Calculated properties

| formula | symmetry | system | functional | remark | result |
|---|---|---|---|---|---|
| cubic ordered NaBr0.25Cl0.75 | Pm-3m, No. 221 | - | PET-MAD-S 1.6 (machine-learned potential) | - | κl,avg (300 K) 2.588 W/mK; isotopically pure lattice thermal conductivity κ_pure at 300 K, averaged over x, y and z 2.604 W/mK |
| HgMg3TeSe3 | R3m | - | LAK | - | E_mix (ref. HgMg3Se4 and HgMg3Te4, both P-43m) 13.87 meV/atom |
| trigonal intermetallic TaMo5 | P-3m1, No. 164 | - | GGA-PBEsol | - | compression modulus 268 GPa |
| orthorhombic BaPdSb2 (barium palladium antimonide) | Cmcm, No. 63 | - | optPBE-vdW | - | E_form -0.8 eV/atom |
| rhombohedral Cs2PbSe2O8 | R-3m, No. 166 | same cell size and shape as Rb2PbSe2O8 | rVV10 | - | calculated direct gap Eg,dir 4.050 eV |
| orthorhombic ordered Cs0.25K0.5Li0.25Cl | Cmmm, No. 65 | - | HISS+SOC | doubtful: the cell and its end members may not have kept one structure | E_mix (ref. CsK3Cl4 and CsLi3Cl4, both Cmmm) -2.586 meV/atom |
| orthorhombic zirconium monogermanide | Cmcm, No. 63 | - | vdW-DF-cx | - | average volume per atom 19 A^3/atom |
| rhombohedral intermetallic Ba2IrCu | R3m, No. 160 | under an applied pressure of 2 GPa | optB88-vdW | - | average volume per atom 32 A^3/atom |